DFT results

Task: estimate the r²SCAN result for SrAlSn2 (P21/m).
Answer: average Sr Bader charge 1.40 e, average Al Bader charge 0.90 e and average Sn Bader charge -1.15 e

Q: What does r²SCAN give for KHTeO₃ (#2)?
A: The average K Bader charge is 0.88 e, the average H Bader charge is 0.63 e, the average Te Bader charge is 2.31 e and the average O Bader charge is -1.27 e.